DFT results

Q: What does WC give for trigonal Al1 O3 Sn1 (P$\bar{3}$1m) (on the lattice of AlGeO3)?
A: The computed band-gap energy is 2.74 eV.

Q: What does rev-vdW-DF2 give for tetragonal Ag2 Cu1 Ta1 Te4 (P$\bar{4}$2m) (at 3 GPa)?
A: The computed band-gap energy is 1.00 eV.

Task: estimate the HSE06 result for rhombohedral ordered In$_{0.6}$Al$_{0.4}$As$_{0.2}$Sb$_{0.8}$ (R3m).
Answer: computed band-gap energy 0.33 eV

Q: What does LDA give for hexagonal Au1 C2 Si1 V4 (P$\bar{6}$m2)?
A: The computed band-gap energy is 0.00 eV.

Q: What does LC-ωPBE give for cubic ordered In$_{0.75}$Ga$_{0.25}$Sb (P$\bar{4}$3m)?
A: The computed band-gap energy is 4.32 eV.

Task: estimate the sX-LDA result for tetragonal Ag1 Ga2 Zr1 (P4/mmm) (+3% biaxial strain in the (001) plane).
Answer: computed band-gap energy 0.00 eV

Q: What does vdW-DF3-opt2 give for rhombohedral N7 Sc4 Y3 (R3m)?
A: The computed band-gap energy is 0.00 eV.

Q: What does HSE06 give for monoclinic Hg2 Li1 S3 Se1 Tl1 (Cm)?
A: The computed band-gap energy is 1.19 eV.